Task: estimate the isotropic Eliashberg theory in PBEsol result for HgSb2 in P-3m1, #164.
Answer: isotropic Migdal–Eliashberg critical temperature 1.9 K

Q: What does isotropic Eliashberg theory in PBEsol give for Lu2IrPd in Fm-3m, #225?
A: The isotropic Migdal–Eliashberg critical temperature is 0.0 K.

Task: estimate the isotropic Eliashberg theory in PBEsol result for HfTaNb4 in P-3m1, #164.
Answer: isotropic Migdal–Eliashberg critical temperature 14.1 K

Task: estimate the isotropic Eliashberg theory in PBEsol result for RaSrSb in I4/mmm, #139.
Answer: isotropic Migdal–Eliashberg critical temperature 0.0 K